DFT results

WC gives La2Au3Ga5 in P-4m2 an electronic density of states near the Fermi level (within about 0.4 eV) of 0.462 states/eV per atom. r2SCAN+D3(BJ) predicts that a 2D sheet of GaIn<sub>3</sub>Te<sub>2</sub>Se<sub>2</sub> in Pm (1 layer) has an energy of cleavage of 0.24 J/m2.